## NbPd2 (Fmmm)
r²SCAN+SOC results
theoretical band gap: 0.0 eV

## Zn2SiO4 (zinc silicate) (I-42m, No. 121), (101) face, 12.1 Å thick film
SCAN results
theoretical band gap: 3.3 eV
experimental value: bulk Zn2SiO4 (willemite, R-3): band gap = 5.4 eV

## (110) GaIn3Mg4 surface (P4/mmm, No. 123), 11.3 Å thick film
DFT (LDA) results
theoretical band gap: 0.0 eV

## (100) BaScSi surface (P4/nmm, No. 129), 7.2 Å thick film
HSEsol results
theoretical band gap: 0.0 eV